DFT results

Q: What does PET-OMAD-S+D3(BJ) (machine-learned potential) give for CaAg₂S₂ (P-3m1, No. 164)?
A: The elastic stiffness c44 is 36.50 GPa, the Poisson's ratio (Voigt–Reuss–Hill average) is 0.323, the polycrystalline longitudinal sound velocity is 4.584 km/s, the polycrystalline transverse sound velocity is 2.344 km/s and the Debye temperature from elastic wave velocities is 293.4 K.

Task: estimate the PET-MAD-S 1.6 (machine-learned potential) result for SrPdSi (P6₃/mmc, No. 194).
Answer: elastic stiffness c44 28.19 GPa, Poisson's ratio (Voigt–Reuss–Hill average) 0.335, polycrystalline longitudinal sound velocity 4.700 km/s, polycrystalline transverse sound velocity 2.339 km/s and Debye temperature from elastic wave velocities 272.4 K

Q: What does PBEsol give for La₂LuAlO₆ (R-3, No. 148)?
A: The elastic stiffness c44 is 27.03 GPa, the highest Gamma-point phonon wavenumber of the calculated cell is 695.9 cm-1, the Poisson's ratio (Voigt–Reuss–Hill average) is 0.399, the polycrystalline longitudinal sound velocity is 5.291 km/s, the polycrystalline transverse sound velocity is 2.170 km/s and the Debye temperature from elastic wave velocities is 314.4 K.

Q: What does HSE06 give for MnSnAl (P4₂/mmc, No. 131) (remark: doubtful)?
A: The elastic stiffness c44 is 47.50 GPa, the Poisson's ratio (Voigt–Reuss–Hill average) is 0.232, the polycrystalline longitudinal sound velocity is 4.116 km/s, the polycrystalline transverse sound velocity is 2.431 km/s and the Debye temperature from elastic wave velocities is 290.9 K.

Q: What does SevenNet-0 (machine-learned potential) give for HfPdGe₂ (P4/mmm, No. 123)?
A: The elastic stiffness c44 is 33.15 GPa and the Poisson's ratio (Voigt–Reuss–Hill average) is 0.401.

Q: What does MACE-MPA-0 (machine-learned potential) give for RbK₃Na₂Sb₂ (P3m1, No. 156)?
A: The elastic stiffness c44 is 7.32 GPa, the Poisson's ratio (Voigt–Reuss–Hill average) is 0.240, the polycrystalline longitudinal sound velocity is 3.064 km/s, the polycrystalline transverse sound velocity is 1.792 km/s and the Debye temperature from elastic wave velocities is 173.9 K.

Q: What does PET-OMat-S (machine-learned potential) give for Mg₃Zn₂HgS₆ (P3m1, No. 156)?
A: The elastic stiffness c44 is 18.38 GPa, the Poisson's ratio (Voigt–Reuss–Hill average) is 0.340, the polycrystalline longitudinal sound velocity is 4.852 km/s, the polycrystalline transverse sound velocity is 2.392 km/s and the Debye temperature from elastic wave velocities is 282.2 K.

Task: estimate the PBEsol result for TiFeIrIn (F-43m, No. 216).
Answer: elastic stiffness c44 105.5 GPa, Poisson's ratio (Voigt–Reuss–Hill average) 0.311, polycrystalline longitudinal sound velocity 5.336 km/s, polycrystalline transverse sound velocity 2.792 km/s and Debye temperature from elastic wave velocities 381.4 K